DFT results

N12 predicts that a (101) slab of tetragonal CuSn4 (P4/nbm) (8.6 Å thick) (remark: doubtful) has a density of electronic states g(E) within roughly 0.2 eV on either side of the Fermi level of 0.394 states/eV per atom.
HSE gives triclinic NiPtSe4 (P1) (remark: doubtful: it includes the strain energy of another functional's geometry) an enthalpy of formation of -0.4 eV/atom.
r²SCAN gives a (10-10) slab of trigonal ScGaAl2O6 (P-3m1) (10.9 Å thick) a CBM depth below vacuum of 3.2 eV.
GAM gives a (001) slab of monoclinic YP5 (P2_1/m) (10.3 Å thick) a work function of 3.8 eV.
HSE predicts that La2PoTe (P4/mmm) has a density of electronic states g(E) within roughly 0.4 eV on either side of the Fermi level of 0.642 states/eV per atom and an E_mix (ref. LaPo and LaTe, both Fm-3m) of 8.128 meV per atom.
DD-RSH-CAM gives monoclinic ordered PbS0.625Se0.125Te0.25 (P2/m) a calculated width of the largest electronic gap close to E_F of 0.396 eV and a calculated highest occupied to lowest unoccupied eigenvalue gap of 0.396 eV.
HSE gives an ultrathin sheet of rhombohedral GeSbTe3 (R3m) (2-layer) (remark: doubtful) a work function of 5.0 eV.
PET-OMat-S (machine-learned potential) gives monoclinic TiTaO4 (P2/c) a V/N of 11 Å^3/atom.
r2SCAN+rVV10 gives a (11-20) slab of rhombohedral NiCuAl2 (R3m) (6.8 Å thick) a density of electronic states g(E) within roughly 0.2 eV on either side of the Fermi level of 0.647 states/eV per atom.
r2SCAN+SOC predicts that a Zn substitutional on Pt (site 2 of 3) in monoclinic Pt5Al (C2/m) (site fraction 1/30) (remark: doubtful: it includes the strain energy of another functional's geometry) has a substitutional energy of -0.8 eV.
HSE predicts that orthorhombic ordered TaPtSi0.5Ge0.5 (Pmn2_1) has a V/N of 15 Å^3/atom.
GGA-PBEsol gives a neutral Ti vacancy defect (site 2 of 2) in tetragonal Ti8AlC4 (I4/m) (26-atom supercell) a density of electronic states g(E) within roughly 0.4 eV on either side of the Fermi level of 0.671 states/eV per atom.